- Co8Pt (I4/mmm, No. 139), neutral O in an interstitial position (O_{i}), simulation box of 27 atoms: r2SCAN+rVV10 mean density of states in a window of roughly ±0.4 eV centred on E_F 0.810 states/eV per atom, spin polarization ratio near the Fermi energy -67.19 %, total spin moment m_s of the cell 46.6 Bohr magnetons, largest atomic spin magnetic moment 2.024 Bohr magnetons
- CuSn2 (Fm-3m, No. 225): PBEsol+D3 (remark: doubtful) mean density of states in a window of roughly ±0.4 eV centred on E_F 0.517 states/eV per atom
- WSn3S5Se3 (Cm, No. 8), neutral W interstitial (W_{i}), simulation box of 24 atoms: GGA-PBEsol mean density of states in a window of roughly ±0.4 eV centred on E_F 0.321 states/eV per atom
- HfTi2N4 (Cmcm, No. 63), neutral He in an interstitial position (He_{i}), simulation box of 42 atoms: r2SCAN+SOC mean density of states in a window of roughly ±0.4 eV centred on E_F 0.073 states/eV per atom
- VCr2Mn (I4/mmm): TM mean density of states in a window of roughly ±0.4 eV centred on E_F 0.714 states/eV per atom
- Rh2AgSe4 (I4_1/amd, No. 141): HSE06 hybrid DFT mean density of states in a window of roughly ±0.4 eV centred on E_F 0.404 states/eV per atom
- WPd12 (Im-3, No. 204), substitutional Zn impurity at the Pd site (Zn_{Pd}), on 1 of 24 sublattice sites: r2SCAN meta-GGA mean density of states in a window of roughly ±0.4 eV centred on E_F 0.886 states/eV per atom
- Ti2InS (R3m, No. 160), substitutional O impurity at the S site (O_{S}), on 1 of 7 sublattice sites: r2SCAN meta-GGA mean density of states in a window of roughly ±0.4 eV centred on E_F 0.664 states/eV per atom